Simulation summary

With DFT (r2SCAN), we obtain for Hg5Se4Te in P3m1 an average volume per atom of 30.9 Å³ per atom.

Calculations on PtCu3 in Pm-3m (+2% biaxial strain in the (110) plane) with hybrid DFT (HSE06) yield a calculated bandgap energy of 0.00 eV. As measured, unstrained PtCu3 (ordered L1_2, Pm-3m) has a band gap of 0 eV (metallic, no gap).

With PET-MAD-S 1.6 (machine-learned potential), we obtain for tetragonal Zr₂WGe₂ (zirconium tungsten germanide) in P4/mbm an elastic modulus C44 of 103.1 GPa, a ν (Hill average) of 0.216, a v_L (polycrystal) of 5.351 km s⁻¹, a polycrystalline shear wave velocity of 3.219 km s⁻¹ and a Debye temperature from elastic constants of 406.6 K.

Calculations on trigonal PbGe₁₄Si in P3m1 (at 1 GPa) with hybrid DFT (HSE06) yield a D(E) averaged from about 0.4 eV below to about 0.4 eV above E_F of 0.074 states/eV per atom.

Calculations on Ni2CoCuIn8 in P422 (on the lattice of Ni2AgCuIn8) with optPBE-vdW yield a D(E) averaged from about 0.4 eV below to about 0.4 eV above E_F of 0.657 states/eV per atom.

With DFT (LDA), we obtain for Cu3Ag6In2 in C2/m a D(E) averaged from about 0.4 eV below to about 0.4 eV above E_F of 0.294 states/eV per atom.

Calculations on trigonal Hf₃B₂N in P-3m1 (+1.2% uniaxial strain along [0001]) with hybrid DFT (HSE06) yield an average volume per atom of 13.2 Å³ per atom.

Calculations on orthorhombic Rh₂ZnPdBi₈ intermetallic in Cmmm with DFT (r2SCAN) yield a crystallographic density D_x of 10.87 g cm⁻³ and an avg. NN distance r_NN of 2.908 Å.

With r²SCAN+SOC, we obtain for rhombohedral LaPdCuCd intermetallic in R3m a formation enthalpy of -0.45 eV atom⁻¹.

Calculations on tetragonal Zr₂CoNiPb₂ intermetallic in P-4m2 with DFT (PBEsol) yield a net spin moment of 0.11 μ_B/atom.

Calculations on triclinic C₂₆H₂₆Br₂N₂Te₃ in P-1 with r²SCAN+D3(BJ) yield a calculated bandgap energy of 0.92 eV.

Calculations on tetragonal Pt₅NiPdSi₂ (platinum nickel palladium silicide) in I-4m2 with DFT (r2SCAN) yield an average volume per atom of 15.8 Å³ per atom.

With hybrid DFT (HSE06), we obtain for rhombohedral Al₄ZnAs₄Te in R3m a B_0 of 69 GPa.

Calculations on tetragonal ScRu₂Sb₂ (scandium ruthenium antimonide) in I4/mmm with PET-MAD-S 1.6 (machine-learned potential) yield a formation enthalpy of -0.25 eV atom⁻¹.

With PBEsol+SOC, we obtain for trigonal MnSrSeO₆ in P312 a maximum spin magnetic moment on a single atom of 2.612 μ_B and a largest single-atom μ_orb (magnitude) of 0.020 μ_B.

Calculations on PbSnO3 in Fd-3m (at 4 GPa) with hybrid DFT (HSE06) yield a D(E) averaged from about 0.4 eV below to about 0.4 eV above E_F of 0.349 states/eV per atom.

With rVV10, we obtain for monoclinic C₁₆H₁₀ZnN₄S₄ in C2 (+2% biaxial strain in the (010) plane) a m_h* (harmonic average over directions) of 4.149 m0, an E_strained − E_unstrained of 0.460 meV/atom and a mean in-plane stress σ_∥ (positive = tensile) of 0.275 GPa.

Calculations on tetragonal Sr₂LaMn₂O₇ (strontium lanthanum manganese oxide) in I4mm (spins alternating (110) planes) with DFT (PBEsol) yield a net spin moment of 0.00 μ_B/atom.

With SCAN+rVV10, we obtain for orthorhombic FeCoNi₄ intermetallic in Pmmm a calculated bandgap energy of 0.00 eV.

With DFT (PBEsol), we obtain for rhombohedral K₄PdP₂ (potassium palladium phosphide) in R-3m an average volume per atom of 33.0 Å³ per atom.

With TPSS, we obtain for PbBi2S4 in Cmcm (remark: doubtful) a m_h* (harmonic average over directions) of 0.690 m0.

With GW (G₀W₀@r²SCAN), we obtain for orthorhombic AlVO₄ (aluminum vanadium oxide) in Cmcm a calculated minimum direct band gap of 5.489 eV.

Calculations on tetragonal Ti₅RuFe₄ intermetallic in P4/mmm (+1.6% uniaxial strain along [110]) with BEEF-vdW yield a D(E) averaged from about 0.2 eV below to about 0.2 eV above E_F of 0.339 states/eV per atom, an E_strained − E_unstrained of 2.220 meV/atom and an axial stress under uniaxial loading (tensile positive) of 3.685 GPa.

Calculations on tetragonal Y₂ZnSiN₄ in I-42m with rVV10 yield an average volume per atom of 14.6 Å³ per atom.

With sX-LDA, we obtain for triclinic Sc₂BaTe₄O₁₂ in P-1 (-2.4% uniaxial strain along [100]) a calculated bandgap energy of 4.44 eV.

With BEEF-vdW, we obtain for Mo2Se3Te in Cm (remark: doubtful: it includes the strain energy of another functional's geometry) a formation enthalpy of -0.43 eV atom⁻¹.

Calculations on orthorhombic CrC (chromium carbide) in Cmcm with DFT (PBEsol) yield a calculated bandgap energy of 0.00 eV.

Calculations on rhombohedral Mn₃Fe₂Co₂ intermetallic in R3m with BEEF-vdW yield a D(E) averaged from about 0.2 eV below to about 0.2 eV above E_F of 1.542 states/eV per atom.

With DFT (PBEsol), we obtain for monoclinic NaInAs (sodium indium arsenide) in C2/m an isotropic shear modulus μ (Hill approximation) of 12.58 GPa, an aggregate Young's modulus Y (VRH) of 33.15 GPa, a ν (Hill average) of 0.318, a v_L (polycrystal) of 3.260 km s⁻¹, a polycrystalline shear wave velocity of 1.685 km s⁻¹ and a Debye temperature from elastic constants of 188.2 K.

Calculations on Ca3Mn2FeO9 in P3m1 with PBEsol+DMFT yield a largest local d moment surviving at long times in the paramagnet of 3.463 μ_B and a maximum instantaneous local moment of a d shell of 3.653 μ_B.

With GW (G₀W₀@r²SCAN), we obtain for Cs3K2AgSb2 in R-3m (-3.6% biaxial strain in the (10-10) plane, other dimensions held) a calculated bandgap energy of 2.24 eV.

With r²SCAN0, we obtain for monoclinic Sr₂LaNbO₆ (strontium lanthanum niobium oxide) in C2/m a calculated minimum direct band gap of 6.041 eV.